DFT results

the first transition state in the aqueous cleavage of the Zn-O bond of Zn(OH)(H2O)2-OZn(OH)(H2O)2 (a cluster model of an oxide of In, Ga, Zn or Sn, such as IGZO or ITO) by HF2⁻ with NH4⁺, 3 further explicit waters, etchant at 1 mol/L, its parts already together, a path on which the metal first binds the new group; at this point: Zn-F forms | ωB97M-V/SMD//B3LYP-D4 | Wiberg bond index of the Zn–O bond to the leaving group 0.19 | intrinsic atomic orbital (IAO) charge on the Zn center 1.55 e | intrinsic atomic orbital (IAO) charge of the departing oxygen -1.12 e | Wiberg bond index of the forming Zn–F bond 0.05
elementary step AlCl3I* + * → AlCl3* + I* on Al3Ta(110) with Al termination | rev-vdW-DF2 | transition-state Al–I bond length for the bond being broken 2.73 angstrom | transition-state imaginary-mode wavenumber with immobile slab atoms, sign dropped 74 cm-1 | net QTAIM charge on the adsorbate in the transition state -1.14 e | change in forward activation energy on including zero-point energy -0.02 eV
Ta4N3 (space group #139), tungsten impurity atoms dissolved, ordered compound, chemical-potential bounds set by the pure elements or by vacancy formation energy reaching zero, other compounds ignored | optB86b-vdW on r²SCAN geometries (remark: the same calculation in r2SCAN missed its lab check; this route is in doubt) | equilibrium activation energy Q for diffusion via Ta vacancies in the Ta-rich limit, measured from its lowest-energy site 4.65 eV | equilibrium activation energy Q for diffusion via Ta vacancies in the N-rich limit, measured from its lowest-energy site 3.85 eV
amorphous HfO2 with 6.7×10¹⁴ OH/cm², reaction O-H* + Hf(OtBu)4 → O-Hf(OtBu)3* + tBuOH (Hf(OtBu)4 = tetrakis(tert-butoxo)hafnium) at a full inhibitor layer of (dimethylamino)trimethylsilane (bound by SiMe3(NMe2) + H* → SiC3H9* + C2H7N; 2.5 per nm²), less one molecule per cell,, 1.19 nm² supercell | r²SCAN+rVV10 (remark: one patch of a glass that a learned potential made) | d_short(H-O) of the reacting pairs at the TS 1.21 angstrom | d_long(H-O) of the reacting pairs at the TS 1.22 angstrom | d_short(Hf-O) of the reacting pairs at the TS 2.18 angstrom | d_long(Hf-O) of the reacting pairs at the TS 2.22 angstrom
zinc-blende indium phosphide (space group #216), In vacancy, charge -2, spin 1/2, about C3v symmetry, nucleus: P with 3 In at 2.56 Å, with the most spin | DD-PBE0 on HSE06 geometries | ∫(ρ↑ − ρ↓) dV over the atom's Voronoi cell 0.682 electrons
lone W adatom on W(110) capped with one pseudomorphic Pd monolayer | r²SCAN+rVV10 (remark: this method missed its lab check on metal adatoms; the added element's arrangement is assumed) | adsorption energy relative to the free atom (negative = bound) -3.929 eV
gaseous MoBr5⁻, triplet, anion of: molybdenum pentabromide | ωB97X-D3(BJ) | zero point energy (ZPE) 0.119 eV | smallest harmonic wavenumber 46 cm-1 | ω_max (harmonic) 325 cm-1
InGaZnO4 in the amorphous phase, O atom (bonded to 3 In and 1 Zn; 3.20 Å from the defect) at an O vacancy (charge +2; the missing O was bonded to 1 In, 1 Ga and 1 Zn; nearest metals In at 1.7 Å, Zn at 2.1 Å, Zn at 3.0 Å, Ga at 3.1 Å and Ga at 3.4 Å) | r2SCAN (remark: such values missed their lab check; a learned potential made the glass; includes a lasting rearrangement of the glass) | electric quadrupole coupling constant C_Q of the O-17 nucleus -1.97 MHz | EFG asymmetry parameter η 0.66
bare (0001) face of ruthenium, reaction [C4H7O2]* + Ru(EtCp)2 → EtCp* + [C4H7O2]Ru(EtCp)* (Ru(EtCp)2 = bis(ethylcyclopentadienyl)ruthenium) at a full inhibitor layer of butanoic acid (bound by nPrCOOH → C4H7O2* + ½ H2; 6.3 per nm²), in-plane cell area 1.57 nm², pressure of the gas 10 Pa | transition-state theory on r²SCAN+rVV10 (remark: not checked against measurements; a structure isn't fully relaxed; a surface atom is drawn up, over an unknown barrier; from a constrained structure, not a true saddle; with estimated vibrations) | log10 of the pre-exponential factor for the reaction from the adsorbed state in s⁻¹ at 250 °C 12.8 | log10(k/s⁻¹) from the adsorbed state at 250 °C -94.7
amorphous GaZnO_x (Ga/Zn = 5/1), Ga atom (bonded to 4 O; 2.97 Å from the defect) at interstitial H (charge -1; as a hydroxyl; nearest metals Ga at 2.3 Å, Zn at 2.8 Å, Ga at 3.0 Å, Ga at 3.1 Å and Ga at 3.1 Å) | r2SCAN (remark: not checked against measurements; a learned potential made the glass; metals trap two of the electrons, and in HSE06 such forms are almost never as stable as charge +1; without the cell's charged background, about 0.2 eV higher per unit of positive charge; with the core hole its sign may differ) | initial-state ΔBE(Ga 1s) vs. the Ga mean in the defect-free film -0.08 eV | initial-state Ga 1s core-level shift (CLS) from the same atom's binding energy in the pristine structure 0.00 eV
gaseous SiMeCl2, name: dichloro(methyl)silicon | ωB97X-D3(BJ) | Si–C distance 1.865 angstrom | Si(center)–Cl(ligand) distance 2.055 angstrom | C–Si–Cl valence angle 109 deg | Cl–Si–Cl valence angle 108 deg
otherwise H-covered Si(001)-2×1, reaction SiCl4(g) → SiCl3* + Cl* (dissociative adsorption; SiCl3 goes to the Ge atom and Cl to the Si atom) at the two atoms of one dimer (bare Si and bare Ge), 2.36 nm² cell | r²SCAN+rVV10 (remark: not checked against measurements) | E_ads before reaction (negative = bound) -0.40 eV | product energy referenced to the separated reactants -2.36 eV